First-principles data

In3Al2As4Sb (R3m, #160) | rSCAN (remark: doubtful: it includes the strain energy of another functional's geometry) | E_f -0.38 eV atom⁻¹
TiPdNi2Ge4 (Pm) | DFT-PBE | E_f -0.23 eV atom⁻¹